Calculated properties

Calculations on a Sn-for-Ir substitution in Ca2IrCuN (space group No. 123) (1 in 6) with SevenNet-l3i5 (machine-learned potential) yield a substitution energy E_sub of 0.4 eV.
With LDA, we obtain for a Se-for-O substitution (site 1 of 2) in BaRh4O8 (space group No. 166) (1 in 16) (remark: doubtful: it includes the strain energy of another functional's geometry) a substitution energy E_sub of 1.7 eV.
With LDA, we obtain for a Be-for-Sn substitution in Ti3Sn (space group No. 221) (1 in 8) a substitution energy E_sub of 1.3 eV.
Calculations on a Sb-for-Si substitution (site 2 of 3) in MoNi2Si3 (space group No. 160) (1 in 12) with r2SCAN yield a substitution energy E_sub of 1.5 eV.
With PET-OMat-S (machine-learned potential), we obtain for Re substituting for Mn in Mn2Fe2Co (space group I4/mmm) (1 in 10) a substitution energy E_sub of 0.0 eV.
With PBEsol, we obtain for a F-for-Cl substitution in Sb4O5Cl2 (space group No. 14) (1 in 8) a substitution energy E_sub of -1.5 eV.
Calculations on a Na-for-Zr substitution in ZrTa3Nb4 (space group No. 123) (1 in 4) with PBEsol (remark: doubtful) yield a substitution energy E_sub of 2.8 eV.
Calculations on a Si-for-N substitution (next to 4 Al) in Ga2Al3N4P (space group No. 119) (1 in 20) with SevenNet-l3i5 (machine-learned potential) yield a substitution energy E_sub of 6.9 eV.
With LDA, we obtain for a Pb-for-Mg substitution in MgO2 (space group No. 205) (1 in 16) (remark: doubtful: it includes the strain energy of another functional's geometry) a substitution energy E_sub of 5.2 eV.
With r2SCAN+rVV10, we obtain for a Cl-for-S substitution (site 1 of 3) in HfSnS3Se (space group No. 2) (1 in 12) a substitution energy E_sub of -0.1 eV.
Calculations on a P-for-As substitution (next to 6 Os and 3 Zr) in ZrOsAs (space group No. 157) (1 in 9) with rSCAN (remark: doubtful: it includes the strain energy of another functional's geometry) yield a substitution energy E_sub of -1.0 eV.
Calculations on a Pd-for-Pt substitution (next to 12 Pt) in Pt7Sn (space group No. 225) (1 in 28) with PBEsol yield a substitution energy E_sub of -0.1 eV.